{"compound": "aqueous equilibrium [Sn(H2O)6]⁴⁺ + F⁻ ⇌ [SnF(H2O)5]³⁺ + H2O", "method": "ωB97M-V/SMD//B3LYP-D4 with no outer waters", "remark": "this method missed its lab check; the method's mean absolute error on like measurements is 8.1 log units", "binding constant expressed as log10 K at 25 °C": 32.4, "standard molar Gibbs energy of reaction at 25 °C [kJ mol⁻¹]": -185.0}
{"compound": "displacement of 2 H₂O from [Hg(NH₃)₃(H₂O)₂]²⁺(aq) by NH₃(aq) to form [Hg(NH₃)₄]²⁺(aq)", "method": "r2SCAN-D4/SMD//B3LYP-D4 with no outer waters", "remark": "the same calculation in ωB97M-V/SMD missed its lab check; the method's mean absolute error on like measurements is 8.8 log units", "binding constant expressed as log10 K at 25 °C": 4.0}
{"compound": "reaction [Ga(H₂O)₆]³⁺ + HPO₄²⁻ ⇌ [Ga(H₂PO₄)(OH)(H₂O)₄]⁺ + H₂O in aqueous solution", "system": "ligand, in any protonation state: phosphate", "method": "r2SCAN-D4/SMD//B3LYP-D4 with 12 explicit outer waters", "remark": "the same calculation in ωB97M-V/SMD missed its lab check; the method's mean absolute error on like measurements is 1.9 log units", "binding constant expressed as log10 K at 25 °C": 2.7}
{"compound": "NH₃ binding to [Fe(NH₃)₅(H₂O)]²⁺ in water (giving [Fe(NH₃)₆]²⁺ + H₂O)", "method": "ωB97M-V/SMD//B3LYP-D4 with 12 explicit outer waters", "remark": "this method missed its lab check; the method's mean absolute error on like measurements is 1.8 log units", "binding constant expressed as log10 K at 25 °C": 2.7, "standard molar Gibbs energy of reaction at 25 °C [kJ mol⁻¹]": -15.6}
{"compound": "[Al(H₂O)₆]³⁺(aq) + C₃H₆NO₂⁻(aq) ⇌ [Al(C₃H₇NO₂)(OH)(H₂O)₄]²⁺(aq) + H₂O", "system": "ligand, in any protonation state: L-alaninate", "method": "ωB97M-V/C-PCM//B3LYP-D4 with no outer waters", "remark": "the same calculation in ωB97M-V/SMD missed its lab check", "binding constant expressed as log10 K at 25 °C": 30.5}
{"compound": "equilibrium [HfCl₄(H₂O)₂](aq) + Cl⁻(aq) ⇌ [HfCl₅(H₂O)]⁻(aq) + H₂O", "method": "DLPNO-CCSD(T)/CBS//B3LYP-D4 plus ωB97M-V/SMD solvation with no outer waters", "remark": "the same calculation in ωB97M-V/SMD missed its lab check; the method's mean absolute error on like measurements is 9.5 log units", "binding constant expressed as log10 K at 25 °C": 7.9}
{"compound": "NH₃ binding to [Ru(NH₃)₄(H₂O)₂]²⁺ in water (giving [Ru(NH₃)₅(H₂O)]²⁺ + H₂O)", "method": "PBE0-D3(BJ)/SMD//B3LYP-D4 with no outer waters", "remark": "the same calculation in ωB97M-V/SMD missed its lab check; the method's mean absolute error on like measurements is 8.8 log units", "binding constant expressed as log10 K at 25 °C": 6.8}
{"compound": "conversion of aqueous [Zn(H₂O)₆]²⁺ to [Zn(C₃H₆NO₃)(H₂O)₄]⁺ with uptake of one C₃H₆NO₃⁻ and loss of 2 H₂O", "system": "ligand, in any protonation state: L-serinate", "method": "PBE0-D3(BJ)/SMD//B3LYP-D4 with no outer waters", "remark": "the same calculation in ωB97M-V/SMD missed its lab check; the method's mean absolute error on like measurements is 8.8 log units", "binding constant expressed as log10 K at 25 °C": 12.8}
{"compound": "substitution of H₂O in [ZrF₂(H₂O)₆]²⁺ by F⁻ to give [ZrF₃(H₂O)₅]⁺ in water", "method": "ωB97M-V/C-PCM//B3LYP-D4 with no outer waters", "remark": "the same calculation in ωB97M-V/SMD missed its lab check", "binding constant expressed as log10 K at 25 °C": 25.1}
{"compound": "conversion of aqueous [Cu(H₂O)₆]²⁺ to [Cu(C₄H₄NO₂)(H₂O)₄]⁺ with uptake of one C₄H₄NO₂⁻ and loss of 2 H₂O", "system": "ligand, in any protonation state: succinimidate", "method": "r2SCAN-D4/SMD//B3LYP-D4 with 12 explicit outer waters", "remark": "the same calculation in ωB97M-V/SMD missed its lab check; the method's mean absolute error on like measurements is 1.9 log units; a structure keeps a stray imaginary mode", "binding constant expressed as log10 K at 25 °C": 9.0}
{"compound": "the aqueous equilibrium [HfF3(H2O)5]⁺ + F⁻ ⇌ [HfF4(H2O)2] + 3 H2O", "method": "ωB97M-V/SMD//B3LYP-D4 with 12 explicit outer waters", "remark": "this method missed its lab check; the method's mean absolute error on like measurements is 1.8 log units", "binding constant expressed as log10 K at 25 °C": 2.4, "standard molar Gibbs energy of reaction at 25 °C [kJ mol⁻¹]": -13.6}
{"compound": "the aqueous equilibrium [Fe(H2O)6]³⁺ + S2O3²⁻ ⇌ [Fe(S2O3)(H2O)5]⁺ + H2O", "system": "ligand, in any protonation state: thiosulfate", "method": "PBE0-D3(BJ)/SMD//B3LYP-D4 with 12 explicit outer waters", "remark": "the same calculation in ωB97M-V/SMD missed its lab check; the method's mean absolute error on like measurements is 2.2 log units", "binding constant expressed as log10 K at 25 °C": 5.5}